DFT results

formula  system  functional  remark  result
the reaction HCOOH* → COOH* + H* on Ir(111) precovered with 2.9 CH2CHCH2 per nm²  1.03 nm² cell  harmonic transition-state theory on r2SCAN+rVV10//rev-vdW-DF2  the same calculation in rev-vdW-DF2 missed its lab check on clean surfaces' barriers  decadic logarithm of the forward rate coefficient in s⁻¹ at 200 °C 4.7; decadic logarithm of the forward rate coefficient in s⁻¹ at 300 °C 5.9; decadic logarithm of the forward rate coefficient in s⁻¹ at 400 °C 6.8; common logarithm of the rate constant of the back reaction in s⁻¹ per site, at 300 °C and unit coverages -2.4
CH₃CH₂OH* dissociating to CH₃CH₂O* + H* on Rh(111) at 2.5 Me-amd/nm²  1.57 nm² cell, Me-amd: N,N'-dimethylacetamidinate  harmonic transition-state theory on RPBE//rev-vdW-DF2  the reactant is unbound in this method, so this means little  decadic logarithm of the forward rate coefficient in s⁻¹ at 200 °C 3.0; decadic logarithm of the forward rate coefficient in s⁻¹ at 300 °C 4.6; decadic logarithm of the forward rate coefficient in s⁻¹ at 400 °C 5.7